Relaxed structures from a DFT study of a neutral Al atom on Si's site in Br-covered Si(001)-2×1

They can include metastable forms and reference structures, such as a clean host or a free molecule. Learned potentials proposed many of the starting structures, and made any amorphous part.

A slab (AlBr16H32Si223, net moment 0.9 μB), relaxed in r2SCAN+rVV10 with the first 64 atoms held:
272
Lattice="15.3748 0 0 0 15.3748 0 0 0 32.5" pbc="T T F"
H 1.133 1.922 6
H 2.711 1.922 6
H 4.977 1.922 6
H 6.554 1.922 6
H 8.82 1.922 6
H 10.398 1.922 6
H 12.664 1.922 6
H 14.242 1.922 6
H 1.133 5.766 6
H 2.711 5.766 6
H 4.977 5.766 6
H 6.554 5.766 6
H 8.82 5.766 6
H 10.398 5.766 6
H 12.664 5.766 6
H 14.242 5.766 6
H 1.133 9.609 6
H 2.711 9.609 6
H 4.977 9.609 6
H 6.554 9.609 6
H 8.82 9.609 6
H 10.398 9.609 6
H 12.664 9.609 6
H 14.242 9.609 6
H 1.133 13.453 6
H 2.711 13.453 6
H 4.977 13.453 6
H 6.554 13.453 6
H 8.82 13.453 6
H 10.398 13.453 6
H 12.664 13.453 6
H 14.242 13.453 6
Si 0 1.922 6.968
Si 3.844 1.922 6.968
Si 7.687 1.922 6.968
Si 11.531 1.922 6.968
Si 0 5.766 6.968
Si 3.844 5.766 6.968
Si 7.687 5.766 6.968
Si 11.531 5.766 6.968
Si 0 9.609 6.968
Si 3.844 9.609 6.968
Si 7.687 9.609 6.968
Si 11.531 9.609 6.968
Si 0 13.453 6.968
Si 3.844 13.453 6.968
Si 7.687 13.453 6.968
Si 11.531 13.453 6.968
Si 0 0 8.327
Si 3.844 0 8.327
Si 7.687 0 8.327
Si 11.531 0 8.327
Si 0 3.844 8.327
Si 3.844 3.844 8.327
Si 7.687 3.844 8.327
Si 11.531 3.844 8.327
Si 0 7.687 8.327
Si 3.844 7.687 8.327
Si 7.687 7.687 8.327
Si 11.531 7.687 8.327
Si 0 11.531 8.327
Si 3.844 11.531 8.327
Si 7.687 11.531 8.327
Si 11.531 11.531 8.327
Si 5.766 0 9.688
Si 9.608 0 9.683
Si 1.922 3.843 9.683
Si 5.765 3.844 9.689
Si 9.609 3.844 9.683
Si 13.454 3.843 9.688
Si 1.922 7.687 9.683
Si 5.766 7.686 9.689
Si 9.61 7.686 9.683
Si 13.454 7.687 9.688
Si 1.921 11.533 9.68
Si 5.766 11.53 9.688
Si 9.609 11.531 9.683
Si 13.454 11.533 9.685
Si 1.921 15.372 9.68
Si 13.454 15.372 9.685
Si 1.917 1.919 11.034
Si 5.765 1.921 11.05
Si 9.608 1.921 11.039
Si 13.456 1.917 11.043
Si 1.922 5.765 11.04
Si 9.608 5.765 11.04
Si 13.452 5.765 11.049
Si 1.916 9.612 11.033
Si 5.765 9.609 11.05
Si 9.607 9.609 11.039
Si 13.456 9.613 11.042
Si 1.919 13.453 11.039
Si 5.764 13.453 11.05
Si 9.606 13.453 11.039
Si 13.45 13.453 11.049
Si 5.766 5.765 11.051
Si 0.005 1.918 12.402
Si 3.832 1.915 12.396
Si 7.692 1.925 12.407
Si 11.53 1.915 12.393
Si 0.006 5.763 12.405
Si 3.839 5.764 12.407
Si 7.694 5.764 12.407
Si 11.526 5.764 12.404
Si 0.006 9.608 12.402
Si 3.831 9.615 12.395
Si 7.693 9.603 12.407
Si 11.531 9.615 12.392
Si 0.003 13.451 12.403
Si 3.835 13.453 12.403
Si 7.691 13.452 12.405
Si 11.522 13.452 12.404
Si 11.525 3.831 13.749
Si 11.526 7.699 13.747
Si 3.829 -0.001 13.762
Si 7.692 0.001 13.763
Si 11.516 0 13.761
Si 0.008 3.839 13.762
Si 3.825 3.833 13.755
Si 7.697 3.846 13.771
Si 0.007 7.687 13.762
Si 3.822 7.698 13.752
Si 7.696 7.683 13.77
Si 0.005 11.529 13.762
Si 3.828 11.531 13.761
Si 7.692 11.528 13.763
Si 11.516 11.53 13.761
Si 0.005 15.372 13.762
Si 5.76 0 15.103
Si 9.604 0.002 15.144
Si 1.919 3.84 15.144
Si 5.754 3.84 15.097
Si 9.626 3.844 15.133
Si 13.451 3.84 15.1
Si 1.919 7.683 15.144
Si 5.751 7.687 15.093
Si 9.628 7.683 15.13
Si 13.451 7.684 15.099
Si 1.917 11.528 15.142
Si 5.76 11.528 15.102
Si 9.604 11.525 15.143
Si 13.448 11.527 15.1
Si 1.917 15.372 15.142
Si 13.448 15.372 15.1
Si 5.697 5.768 16.418
Si 13.446 13.45 16.45
Si 5.758 13.452 16.45
Si 1.915 1.918 16.511
Si 5.761 1.922 16.456
Si 9.598 1.926 16.511
Si 13.445 1.919 16.451
Si 1.903 5.762 16.515
Si 9.654 5.767 16.478
Si 13.463 5.762 16.452
Si 1.913 9.607 16.51
Si 5.758 9.607 16.452
Si 9.598 9.602 16.508
Si 13.445 9.605 16.45
Si 1.914 13.45 16.51
Si 9.602 13.451 16.507
Si 3.867 1.918 17.841
Si 11.552 1.917 17.837
Si 15.336 1.917 17.84
Si 3.852 5.76 17.832
Al 7.659 5.755 17.843
Si 11.575 5.759 17.822
Si 15.339 5.76 17.842
Si 3.867 9.603 17.839
Si 7.649 9.622 17.848
Si 11.552 9.602 17.836
Si 15.335 9.604 17.84
Si 3.867 13.448 17.839
Si 7.649 13.448 17.838
Si 11.554 13.447 17.837
Si 15.336 13.448 17.839
Si 7.649 1.899 17.854
Si 3.88 3.839 19.201
Si 7.614 3.783 19.238
Si 11.557 3.841 19.194
Si 15.317 3.838 19.202
Si 3.877 7.681 19.199
Si 7.612 7.746 19.234
Si 11.559 7.678 19.191
Si 15.316 7.683 19.2
Si 3.877 11.527 19.198
Si 7.63 11.542 19.198
Si 11.566 11.524 19.194
Si 15.319 11.527 19.199
Si 3.879 15.37 19.199
Si 7.631 15.356 19.2
Si 11.566 15.369 19.196
Si 15.319 15.37 19.2
Si 1.912 3.835 20.463
Si 9.593 3.816 20.469
Si 1.911 7.683 20.463
Si 9.593 7.688 20.463
Si 1.911 11.526 20.465
Si 9.6 11.522 20.46
Si 1.912 15.368 20.465
Si 9.6 15.365 20.463
Si 13.435 3.835 20.645
Si 13.435 7.681 20.644
Si 5.752 11.524 20.65
Si 13.44 11.524 20.646
Si 13.44 15.368 20.647
Si 5.748 3.812 20.667
Si 5.747 7.698 20.663
Si 5.753 15.366 20.651
Si 1.912 1.914 21.794
Si 9.612 1.903 21.805
Si 1.909 5.759 21.789
Si 9.591 5.755 21.78
Si 1.91 9.605 21.793
Si 9.608 9.607 21.799
Si 1.908 13.447 21.794
Si 9.601 13.443 21.794
Si 13.439 1.914 22.042
Si 5.752 5.757 22.037
Si 13.435 5.758 22.037
Si 13.438 9.602 22.04
Si 5.747 13.446 22.046
Si 13.435 13.445 22.039
Si 5.738 1.903 22.064
Si 5.738 9.613 22.059
Si 0.083 1.914 23.278
Si 3.725 1.903 23.299
Si 7.772 1.909 23.279
Si 11.431 1.903 23.297
Si 0.08 5.758 23.275
Si 3.735 5.757 23.28
Si 7.77 5.755 23.275
Si 11.416 5.755 23.274
Si 0.082 9.602 23.278
Si 3.725 9.609 23.296
Si 7.771 9.6 23.275
Si 11.428 9.606 23.291
Si 0.077 13.445 23.277
Si 3.728 13.445 23.291
Si 7.771 13.443 23.277
Si 11.422 13.443 23.288
Si 0.697 3.837 24.489
Si 3.11 3.837 24.494
Si 8.39 3.833 24.487
Si 10.803 3.834 24.49
Si 0.697 7.678 24.488
Si 3.11 7.678 24.493
Si 8.389 7.677 24.486
Si 10.803 7.677 24.489
Si 0.687 11.525 24.493
Si 3.098 11.527 24.505
Si 8.389 11.521 24.49
Si 10.803 11.523 24.502
Si 0.687 15.364 24.493
Si 3.097 15.361 24.508
Si 8.39 15.364 24.493
Si 10.804 15.361 24.507
Br 3.84 3.837 26.591
Br 7.654 3.832 26.583
Br 11.53 3.837 26.589
Br 15.334 3.837 26.583
Br 3.841 7.677 26.59
Br 7.654 7.678 26.582
Br 11.532 7.675 26.587
Br 15.335 7.681 26.583
Br 3.823 11.525 26.603
Br 7.639 11.521 26.58
Br 11.516 11.525 26.605
Br 15.313 11.526 26.583
Br 3.821 15.361 26.607
Br 7.637 15.358 26.583
Br 11.513 15.353 26.612
Br 15.309 15.368 26.582

A slab (AlBr16H32Si223), relaxed in r2SCAN+rVV10 with the first 64 atoms held:
272
Lattice="15.3748 0 0 0 15.3748 0 0 0 32.5" pbc="T T F"
H 1.133 1.922 6
H 2.711 1.922 6
H 4.977 1.922 6
H 6.554 1.922 6
H 8.82 1.922 6
H 10.398 1.922 6
H 12.664 1.922 6
H 14.242 1.922 6
H 1.133 5.766 6
H 2.711 5.766 6
H 4.977 5.766 6
H 6.554 5.766 6
H 8.82 5.766 6
H 10.398 5.766 6
H 12.664 5.766 6
H 14.242 5.766 6
H 1.133 9.609 6
H 2.711 9.609 6
H 4.977 9.609 6
H 6.554 9.609 6
H 8.82 9.609 6
H 10.398 9.609 6
H 12.664 9.609 6
H 14.242 9.609 6
H 1.133 13.453 6
H 2.711 13.453 6
H 4.977 13.453 6
H 6.554 13.453 6
H 8.82 13.453 6
H 10.398 13.453 6
H 12.664 13.453 6
H 14.242 13.453 6
Si 0 1.922 6.968
Si 3.844 1.922 6.968
Si 7.687 1.922 6.968
Si 11.531 1.922 6.968
Si 0 5.766 6.968
Si 3.844 5.766 6.968
Si 7.687 5.766 6.968
Si 11.531 5.766 6.968
Si 0 9.609 6.968
Si 3.844 9.609 6.968
Si 7.687 9.609 6.968
Si 11.531 9.609 6.968
Si 0 13.453 6.968
Si 3.844 13.453 6.968
Si 7.687 13.453 6.968
Si 11.531 13.453 6.968
Si 0 0 8.327
Si 3.844 0 8.327
Si 7.687 0 8.327
Si 11.531 0 8.327
Si 0 3.844 8.327
Si 3.844 3.844 8.327
Si 7.687 3.844 8.327
Si 11.531 3.844 8.327
Si 0 7.687 8.327
Si 3.844 7.687 8.327
Si 7.687 7.687 8.327
Si 11.531 7.687 8.327
Si 0 11.531 8.327
Si 3.844 11.531 8.327
Si 7.687 11.531 8.327
Si 11.531 11.531 8.327
Si 1.922 0.001 9.683
Si 5.765 0.002 9.689
Si 13.453 -0.001 9.689
Si 1.922 3.846 9.683
Si 5.76 3.841 9.681
Si 9.616 3.837 9.675
Si 13.452 3.845 9.689
Si 1.922 7.688 9.684
Si 5.766 7.689 9.692
Si 9.608 7.686 9.687
Si 13.452 7.687 9.69
Si 1.922 11.53 9.683
Si 5.758 11.538 9.68
Si 9.615 11.534 9.677
Si 13.452 11.529 9.689
Si 9.61 15.373 9.683
Si 1.923 1.923 11.04
Si 9.609 1.921 11.041
Si 13.454 1.922 11.05
Si 1.925 5.767 11.043
Si 5.768 5.754 11.044
Si 9.608 5.75 11.032
Si 1.924 9.61 11.043
Si 5.767 9.625 11.042
Si 9.607 9.62 11.035
Si 1.923 13.453 11.039
Si 9.609 13.451 11.042
Si 5.768 1.924 11.052
Si 13.451 5.766 11.054
Si 13.449 9.608 11.054
Si 5.768 13.454 11.052
Si 13.453 13.452 11.05
Si 0.008 1.923 12.404
Si 3.839 1.925 12.405
Si 7.695 1.909 12.41
Si 11.526 1.922 12.405
Si 7.694 5.716 12.374
Si 0.007 5.767 12.404
Si 3.843 5.772 12.406
Si 11.52 5.77 12.407
Si 0.005 9.608 12.405
Si 3.841 9.607 12.405
Si 11.519 9.603 12.408
Si 7.689 9.659 12.375
Si 0.007 13.452 12.404
Si 3.838 13.454 12.405
Si 7.694 13.465 12.41
Si 11.525 13.451 12.406
Si 0.012 0 13.763
Si 3.836 0.002 13.763
Si 7.699 0 13.768
Si 11.523 0 13.763
Si 0.012 3.845 13.764
Si 3.837 3.848 13.764
Si 7.7 3.83 13.753
Si 11.522 3.846 13.763
Si 0.011 7.687 13.767
Si 3.816 7.69 13.779
Al 7.706 7.687 13.775
Si 11.538 7.687 13.782
Si 0.011 11.53 13.764
Si 3.837 11.53 13.763
Si 7.699 11.544 13.754
Si 11.521 11.528 13.764
Si 1.924 0.001 15.143
Si 5.767 0.001 15.105
Si 9.613 -0.001 15.146
Si 13.455 0 15.102
Si 1.925 3.845 15.143
Si 5.771 3.85 15.1
Si 9.61 3.849 15.143
Si 13.455 3.845 15.101
Si 1.909 7.689 15.142
Si 5.711 7.691 15.134
Si 13.466 7.687 15.101
Si 1.924 11.532 15.143
Si 5.769 11.528 15.101
Si 9.608 11.524 15.143
Si 13.454 11.53 15.102
Si 9.664 7.685 15.185
Si 5.768 1.927 16.45
Si 1.925 1.923 16.51
Si 9.614 1.925 16.509
Si 13.456 1.922 16.452
Si 1.926 5.766 16.512
Si 5.755 5.768 16.461
Si 9.634 5.764 16.526
Si 13.457 5.765 16.455
Si 1.926 9.61 16.513
Si 5.753 9.61 16.462
Si 9.633 9.609 16.524
Si 13.456 9.609 16.455
Si 9.614 13.448 16.509
Si 1.925 13.453 16.51
Si 5.767 13.451 16.45
Si 13.456 13.452 16.452
Si 3.877 1.923 17.841
Si 7.66 1.925 17.837
Si 11.566 1.922 17.842
Si 15.347 1.923 17.84
Si 7.662 5.769 17.831
Si 15.348 5.764 17.841
Si 7.661 9.607 17.831
Si 15.347 9.613 17.841
Si 3.877 13.454 17.841
Si 7.66 13.452 17.838
Si 11.565 13.453 17.842
Si 15.347 13.454 17.84
Si 3.872 5.755 17.852
Si 11.575 5.751 17.856
Si 3.871 9.623 17.853
Si 11.574 9.622 17.855
Si 3.892 0.001 19.199
Si 7.646 0.001 19.195
Si 11.581 0 19.199
Si 15.333 0.001 19.199
Si 3.887 3.837 19.209
Si 7.647 3.849 19.194
Si 11.59 3.835 19.212
Si 15.334 3.843 19.202
Si 3.894 7.688 19.197
Si 7.647 7.688 19.194
Si 11.582 7.687 19.199
Si 15.334 7.688 19.198
Si 3.886 11.539 19.21
Si 7.647 11.528 19.194
Si 11.589 11.539 19.212
Si 15.334 11.534 19.202
Si 1.925 0.001 20.464
Si 9.612 0.001 20.462
Si 1.922 3.84 20.471
Si 9.613 3.844 20.462
Si 1.927 7.688 20.463
Si 9.613 7.688 20.46
Si 1.921 11.537 20.472
Si 9.613 11.532 20.462
Si 5.77 0.001 20.646
Si 5.772 3.844 20.647
Si 5.772 7.688 20.645
Si 13.458 7.688 20.648
Si 5.771 11.532 20.647
Si 13.458 0.001 20.65
Si 13.463 3.838 20.658
Si 13.463 11.537 20.658
Si 1.923 1.918 21.798
Si 9.612 1.922 21.79
Si 1.926 5.766 21.792
Si 9.614 5.766 21.788
Si 1.926 9.61 21.792
Si 9.614 9.609 21.788
Si 1.923 13.458 21.798
Si 9.612 13.454 21.789
Si 5.772 1.922 22.041
Si 13.461 1.918 22.05
Si 5.771 5.767 22.039
Si 13.459 5.766 22.043
Si 5.771 9.609 22.039
Si 13.459 9.61 22.043
Si 5.772 13.454 22.041
Si 13.461 13.458 22.05
Si 0.102 1.918 23.291
Si 3.753 1.921 23.281
Si 7.789 1.922 23.281
Si 11.438 1.922 23.28
Si 0.102 5.767 23.283
Si 3.753 5.766 23.279
Si 7.789 5.767 23.279
Si 11.439 5.766 23.279
Si 0.102 9.609 23.283
Si 3.753 9.609 23.279
Si 7.789 9.61 23.279
Si 11.439 9.61 23.279
Si 0.102 13.459 23.292
Si 3.753 13.454 23.281
Si 7.789 13.455 23.281
Si 11.438 13.454 23.28
Si 0.726 0.001 24.505
Si 3.139 0.001 24.495
Si 8.408 0.001 24.493
Si 10.82 0.001 24.491
Si 0.722 3.845 24.493
Si 3.135 3.844 24.49
Si 8.407 3.845 24.49
Si 10.82 3.845 24.489
Si 0.723 7.688 24.494
Si 3.135 7.688 24.491
Si 8.408 7.688 24.489
Si 10.821 7.688 24.489
Si 0.722 11.532 24.493
Si 3.135 11.531 24.49
Si 8.408 11.531 24.489
Si 10.821 11.532 24.489
Br -0.001 0.002 26.604
Br 3.881 0.001 26.588
Br 7.681 0.001 26.591
Br 11.562 0 26.584
Br 3.869 3.843 26.586
Br 7.675 3.844 26.586
Br 11.555 3.844 26.585
Br 15.365 3.848 26.59
Br 3.871 7.688 26.586
Br 7.676 7.688 26.586
Br 11.556 7.688 26.585
Br 15.365 7.689 26.59
Br 3.869 11.531 26.586
Br 7.675 11.532 26.586
Br 11.556 11.532 26.585
Br 15.365 11.531 26.59

A slab (AlBr15H32Si223), relaxed in r2SCAN+rVV10 with the first 64 atoms held:
271
Lattice="15.3748 0 0 0 15.3748 0 0 0 32.5" pbc="T T F"
H 1.133 1.922 6
H 2.711 1.922 6
H 4.977 1.922 6
H 6.554 1.922 6
H 8.82 1.922 6
H 10.398 1.922 6
H 12.664 1.922 6
H 14.242 1.922 6
H 1.133 5.766 6
H 2.711 5.766 6
H 4.977 5.766 6
H 6.554 5.766 6
H 8.82 5.766 6
H 10.398 5.766 6
H 12.664 5.766 6
H 14.242 5.766 6
H 1.133 9.609 6
H 2.711 9.609 6
H 4.977 9.609 6
H 6.554 9.609 6
H 8.82 9.609 6
H 10.398 9.609 6
H 12.664 9.609 6
H 14.242 9.609 6
H 1.133 13.453 6
H 2.711 13.453 6
H 4.977 13.453 6
H 6.554 13.453 6
H 8.82 13.453 6
H 10.398 13.453 6
H 12.664 13.453 6
H 14.242 13.453 6
Si 0 1.922 6.968
Si 3.844 1.922 6.968
Si 7.687 1.922 6.968
Si 11.531 1.922 6.968
Si 0 5.766 6.968
Si 3.844 5.766 6.968
Si 7.687 5.766 6.968
Si 11.531 5.766 6.968
Si 0 9.609 6.968
Si 3.844 9.609 6.968
Si 7.687 9.609 6.968
Si 11.531 9.609 6.968
Si 0 13.453 6.968
Si 3.844 13.453 6.968
Si 7.687 13.453 6.968
Si 11.531 13.453 6.968
Si 0 0 8.327
Si 3.844 0 8.327
Si 7.687 0 8.327
Si 11.531 0 8.327
Si 0 3.844 8.327
Si 3.844 3.844 8.327
Si 7.687 3.844 8.327
Si 11.531 3.844 8.327
Si 0 7.687 8.327
Si 3.844 7.687 8.327
Si 7.687 7.687 8.327
Si 11.531 7.687 8.327
Si 0 11.531 8.327
Si 3.844 11.531 8.327
Si 7.687 11.531 8.327
Si 11.531 11.531 8.327
Si 1.922 0 9.682
Si 5.766 0 9.687
Si 9.609 0 9.681
Si 13.453 0 9.687
Si 1.922 3.844 9.682
Si 5.766 3.844 9.687
Si 9.609 3.844 9.681
Si 13.453 3.844 9.686
Si 1.922 7.687 9.682
Si 5.766 7.687 9.687
Si 9.609 7.687 9.681
Si 13.453 7.687 9.687
Si 1.922 11.531 9.682
Si 5.766 11.531 9.687
Si 9.609 11.531 9.681
Si 13.453 11.531 9.686
Si 1.922 1.922 11.038
Si 5.766 1.922 11.048
Si 9.609 1.922 11.037
Si 13.452 1.923 11.046
Si 1.922 5.766 11.038
Si 5.766 5.766 11.049
Si 9.609 5.766 11.037
Si 13.453 5.766 11.048
Si 1.922 9.609 11.038
Si 5.766 9.609 11.048
Si 9.609 9.609 11.037
Si 13.452 9.609 11.048
Si 1.922 13.453 11.038
Si 5.766 13.453 11.048
Si 9.609 13.453 11.037
Si 13.452 13.452 11.047
Si 0.004 1.923 12.4
Si 3.838 1.922 12.401
Si 7.695 1.922 12.402
Si 11.525 1.923 12.4
Si 0.005 5.765 12.402
Si 3.838 5.766 12.402
Si 7.695 5.766 12.402
Si 11.525 5.766 12.401
Si 0.005 9.609 12.402
Si 3.838 9.61 12.402
Si 7.695 9.609 12.402
Si 11.524 9.609 12.401
Si 0.004 13.451 12.4
Si 3.838 13.453 12.401
Si 7.695 13.452 12.402
Si 11.525 13.452 12.4
Si 0.005 0 13.757
Si 3.836 0.001 13.76
Si 7.7 0 13.761
Si 11.521 0 13.757
Si 0.008 3.844 13.761
Si 3.835 3.844 13.761
Si 7.699 3.844 13.761
Si 11.521 3.844 13.76
Si 0.008 7.687 13.761
Si 3.835 7.688 13.761
Si 7.699 7.687 13.762
Si 11.521 7.688 13.761
Si 0.007 11.53 13.761
Si 3.835 11.531 13.761
Si 7.699 11.53 13.761
Si 11.521 11.531 13.76
Si 1.918 0 15.13
Si 5.769 0 15.1
Si 9.613 0 15.14
Si 13.449 0 15.099
Si 1.921 3.844 15.138
Si 5.767 3.844 15.099
Si 9.611 3.844 15.142
Si 13.451 3.845 15.101
Si 1.921 7.687 15.138
Si 5.767 7.687 15.1
Si 9.611 7.687 15.142
Si 13.451 7.687 15.101
Si 1.921 11.531 15.138
Si 5.767 11.531 15.099
Si 9.611 11.53 15.142
Si 13.45 11.53 15.101
Si 1.918 1.918 16.499
Si 5.77 1.922 16.45
Si 9.614 1.921 16.508
Si 13.449 1.922 16.451
Si 1.92 5.766 16.506
Si 5.768 5.765 16.45
Si 9.612 5.766 16.511
Si 13.449 5.766 16.453
Si 1.92 9.609 16.506
Si 5.768 9.609 16.45
Si 9.612 9.609 16.511
Si 13.449 9.608 16.453
Si 1.918 13.457 16.499
Si 5.77 13.452 16.45
Si 9.613 13.454 16.508
Si 13.449 13.453 16.451
Si 3.869 1.915 17.826
Si 7.664 1.922 17.838
Si 11.561 1.925 17.846
Si 15.343 1.919 17.832
Si 3.874 5.765 17.834
Si 7.66 5.766 17.84
Si 11.561 5.768 17.849
Si 15.342 5.766 17.836
Si 3.874 9.61 17.834
Si 7.66 9.609 17.84
Si 11.561 9.606 17.849
Si 15.342 9.609 17.836
Si 11.561 13.45 17.846
Si 3.869 13.459 17.826
Si 7.664 13.453 17.838
Si 15.342 13.456 17.832
Si 3.888 0 19.193
Si 7.645 0 19.198
Si 11.575 0 19.202
Si 15.328 0 19.195
Si 3.879 3.834 19.18
Si 7.653 3.843 19.198
Si 11.576 3.847 19.21
Si 15.328 3.84 19.19
Si 3.89 7.687 19.193
Si 7.648 7.688 19.2
Si 11.572 7.687 19.216
Si 15.326 7.687 19.196
Si 3.88 11.541 19.18
Si 7.654 11.532 19.198
Si 11.576 11.527 19.21
Si 15.328 11.535 19.19
Si 1.922 0 20.458
Si 9.608 0 20.47
Si 1.917 3.84 20.454
Si 9.613 3.855 20.484
Si 1.921 7.687 20.455
Si 9.603 7.688 20.486
Si 1.918 11.534 20.454
Si 9.613 11.519 20.485
Si 5.766 0 20.644
Si 13.454 0 20.647
Si 5.758 3.823 20.616
Si 5.769 7.687 20.64
Si 5.758 11.552 20.616
Si 13.462 3.845 20.65
Si 13.457 7.687 20.657
Si 13.462 11.529 20.65
Si 1.921 1.921 21.785
Si 9.607 1.923 21.8
Si 1.915 5.763 21.779
Si 9.601 5.777 21.831
Si 1.915 9.611 21.779
Si 9.601 9.598 21.832
Si 1.922 13.454 21.784
Si 9.607 13.452 21.8
Si 5.766 1.92 22.037
Si 13.455 1.921 22.041
Si 5.755 5.734 21.994
Si 5.755 9.64 21.994
Si 5.766 13.455 22.037
Si 13.455 13.453 22.041
Si 13.468 5.763 22.05
Si 13.468 9.611 22.05
Si 3.754 5.747 23.241
Si 3.754 9.628 23.241
Si 0.099 1.921 23.278
Si 3.747 1.921 23.274
Si 7.779 1.903 23.293
Si 11.439 1.922 23.283
Si 7.721 5.682 23.28
Si 0.112 5.776 23.298
Si 11.459 5.778 23.301
Si 0.113 9.599 23.296
Si 11.459 9.597 23.301
Si 7.72 9.692 23.28
Si 0.099 13.455 23.277
Si 3.747 13.454 23.274
Si 7.779 13.472 23.293
Si 11.439 13.453 23.284
Al 8.504 7.687 24.331
Si 3.209 7.687 24.435
Si 0.72 0 24.489
Si 3.131 0 24.485
Si 8.409 0 24.499
Si 10.822 0 24.495
Si 0.719 3.842 24.488
Si 3.129 3.844 24.482
Si 8.409 3.815 24.485
Si 10.821 3.845 24.49
Si 0.793 7.687 24.513
Si 0.72 11.533 24.485
Si 3.13 11.531 24.481
Si 10.821 11.529 24.491
Si 8.408 11.56 24.485
Si 10.96 7.687 24.582
Br 4.161 7.688 26.454
Br 3.873 0 26.578
Br 7.683 0 26.6
Br 11.563 0 26.589
Br 15.368 0 26.588
Br 11.528 3.838 26.598
Br 15.345 3.842 26.579
Br 3.859 3.853 26.58
Br 7.679 3.959 26.588
Br 11.89 7.685 26.602
Br 7.678 11.417 26.588
Br 3.857 11.521 26.58
Br 11.527 11.535 26.599
Br 15.344 11.534 26.575
Br 0.235 7.689 26.664
